## orthorhombic Rh2SrB2 in Fddd, orthorhombic
DFT-r2SCAN results
formation energy per atom: -0.65 eV/atom

## cubic Os4UY3 in Im-3m, cubic
DFT-r2SCAN results
formation energy per atom: -0.12 eV/atom

## MnFeF8 in C2/m
r²SCAN+U results
formation energy per atom: -2.24 eV/atom

## Na3ScF6 in Fm-3m
DFT-r2SCAN results
formation energy per atom: -3.40 eV/atom